Calculated properties

formula	symmetry	case	functional	remark	result
Cu3Au-type Zn3Ti	-	-	SevenNet-l3i5 (machine-learned potential)	-	shear modulus (VRH average) 36.36 GPa; isotropic Young's modulus in the Voigt–Reuss–Hill (VRH) scheme 97.35 GPa; elastic constant C11 132.3 GPa; elastic constant C12 84.92 GPa; elastic constant C44 48.41 GPa; VRH Poisson's ratio 0.339
InScZnO4	R3m	+1.5% uniaxial strain along [1-100]	MACE-MPA-0+D3(BJ) (machine-learned potential)	-	V/N 13 Å^3/atom
ZrHfMg2O6	No. 123	-	PBE	doubtful	hole conductivity effective mass (directional harmonic mean) 1.772 mₑ
WSSe	No. 164	+3% (0001) biaxial strain	PBE+D3(BJ)	-	perpendicular strain ε⊥ along the (0001) normal -1.024 %
ScGaIn2N4	No. 6	-	MACE-MPA-0 (machine-learned potential)	-	V/N 15 Å^3/atom
SnGeSi6	No. 111	-	PET-OMat-S (machine-learned potential)	-	lowest zone-centre optic mode frequency (negative when imaginary) 81.40 cm^-1
CsCl-type RuSi	-	-	PBE	-	V/N 13 Å^3/atom
face-centered cubic Pd	-	-	PBE+SOC	-	DOS near EF (about ±0.2 eV) 2.062 states/eV per atom; mean Fermi speed 2.883 10⁵ m/s